Computed values

We ran DFT-r2SCAN on monoclinic Br4 Cs2 F2 Ge1 Sn1 [Pm] (remark: doubtful: the cell and its end members may not have kept one structure) and found that its enthalpy of mixing ΔH_mix from the P21/m end members CsSnFBr₂ and CsGeFBr₂ is 1.507 meV per atom.